Computed values

r²SCAN on r²SCAN+rVV10 geometries predicts that an m-Hf0.5Zr0.5O2 (001) slab in vacuum (P21/c, 6 cation layers) (Hf and Zr in alternate planes, 2×1 cell, bare, doped with 1 N for O and 1 F for O per 53 Å² cell, dopants in the outermost cation layer at the face with the lower vacuum level before doping) (remark: the same calculation in r2SCAN+rVV10 missed its lab check) has an energy of segregation from the center of the slab (negative if exothermic) of -0.874 eV per N.